First-principles data

monoclinic MgBa₂O₃ [C2/c]
functional: a learned potential, on slabs that it relaxed and DFT didn't
mean surface energy of the equilibrium shape, from slabs that a learned potential relaxed and DFT didn't: 0.86 J/m²
share of the equilibrium shape on its main form of face, from slabs that a learned potential relaxed and DFT didn't: 23 %
flatness of the equilibrium shape, from slabs that a learned potential relaxed and DFT didn't: 1.09
elongation of the equilibrium shape, from slabs that a learned potential relaxed and DFT didn't: 1.093
sphericity of the equilibrium shape, from slabs that a learned potential relaxed and DFT didn't: 0.92

tetragonal Co₂O₅P [I4₁/amd], face: (0 0 1)
functional: a learned potential, on slabs that it relaxed and DFT didn't
mean surface energy of the equilibrium shape, from slabs that a learned potential relaxed and DFT didn't: 1.13 J/m²
share of the equilibrium shape on its main form of face, from slabs that a learned potential relaxed and DFT didn't: 50 %
flatness of the equilibrium shape, from slabs that a learned potential relaxed and DFT didn't: 1.37
elongation of the equilibrium shape, from slabs that a learned potential relaxed and DFT didn't: 1
sphericity of the equilibrium shape, from slabs that a learned potential relaxed and DFT didn't: 0.93
share of the equilibrium shape on {001}, from slabs that a learned potential relaxed and DFT didn't: 22.7 %

orthorhombic TaHfAs [Pnma]
functional: a learned potential, on slabs that it relaxed and DFT didn't
mean surface energy of the equilibrium shape, from slabs that a learned potential relaxed and DFT didn't: 2.24 J/m²
share of the equilibrium shape on its main form of face, from slabs that a learned potential relaxed and DFT didn't: 27 %
flatness of the equilibrium shape, from slabs that a learned potential relaxed and DFT didn't: 1.04
elongation of the equilibrium shape, from slabs that a learned potential relaxed and DFT didn't: 1
sphericity of the equilibrium shape, from slabs that a learned potential relaxed and DFT didn't: 0.96

monoclinic Bi₂AsSe₂ [C2/m]
functional: a learned potential, on slabs that it relaxed and DFT didn't
mean surface energy of the equilibrium shape, from slabs that a learned potential relaxed and DFT didn't: 0.47 J/m²
share of the equilibrium shape on its main form of face, from slabs that a learned potential relaxed and DFT didn't: 34 %
flatness of the equilibrium shape, from slabs that a learned potential relaxed and DFT didn't: 1.42
elongation of the equilibrium shape, from slabs that a learned potential relaxed and DFT didn't: 1.16
sphericity of the equilibrium shape, from slabs that a learned potential relaxed and DFT didn't: 0.91

Ca2Ni3O8 [C2/m], face: (1 0 0)
functional: a learned potential, on slabs that it relaxed and DFT didn't
mean surface energy of the equilibrium shape, from slabs that a learned potential relaxed and DFT didn't: 1.29 J/m²
share of the equilibrium shape on its main form of face, from slabs that a learned potential relaxed and DFT didn't: 32 %
flatness of the equilibrium shape, from slabs that a learned potential relaxed and DFT didn't: 1.03
elongation of the equilibrium shape, from slabs that a learned potential relaxed and DFT didn't: 1.22
sphericity of the equilibrium shape, from slabs that a learned potential relaxed and DFT didn't: 0.93
share of the equilibrium shape on {100}, from slabs that a learned potential relaxed and DFT didn't: 7 %

monoclinic BiLaBa₂O₆ [C2/m]
functional: a learned potential, on slabs that it relaxed and DFT didn't
mean surface energy of the equilibrium shape, from slabs that a learned potential relaxed and DFT didn't: 1.06 J/m²
share of the equilibrium shape on its main form of face, from slabs that a learned potential relaxed and DFT didn't: 28 %
flatness of the equilibrium shape, from slabs that a learned potential relaxed and DFT didn't: 1.01
elongation of the equilibrium shape, from slabs that a learned potential relaxed and DFT didn't: 1.08
sphericity of the equilibrium shape, from slabs that a learned potential relaxed and DFT didn't: 0.94

tetragonal HfNa₄Se₄ [P4₂/nmc], face: (0 0 1)
functional: a learned potential, on slabs that it relaxed and DFT didn't
mean surface energy of the equilibrium shape, from slabs that a learned potential relaxed and DFT didn't: 0.30 J/m²
share of the equilibrium shape on its main form of face, from slabs that a learned potential relaxed and DFT didn't: 71 %
flatness of the equilibrium shape, from slabs that a learned potential relaxed and DFT didn't: 1
elongation of the equilibrium shape, from slabs that a learned potential relaxed and DFT didn't: 1.78
sphericity of the equilibrium shape, from slabs that a learned potential relaxed and DFT didn't: 0.83
share of the equilibrium shape on {001}, from slabs that a learned potential relaxed and DFT didn't: 0.00 %

ScCo2Si2 [I4/mmm]
functional: a learned potential, on slabs that it relaxed and DFT didn't
mean surface energy of the equilibrium shape, from slabs that a learned potential relaxed and DFT didn't: 2.34 J/m²
share of the equilibrium shape on its main form of face, from slabs that a learned potential relaxed and DFT didn't: 33 %
flatness of the equilibrium shape, from slabs that a learned potential relaxed and DFT didn't: 1.268
elongation of the equilibrium shape, from slabs that a learned potential relaxed and DFT didn't: 1
sphericity of the equilibrium shape, from slabs that a learned potential relaxed and DFT didn't: 0.95